V diffusion along the Σ7 (21-30)[0001] symmetric tilt grain boundary in hcp Ru
functional: RPBE
remark: the same calculation in r2SCAN missed its lab check; may depend on the cell's width
V interstitial(cy) migration barrier along [4-510]: 3.11 eV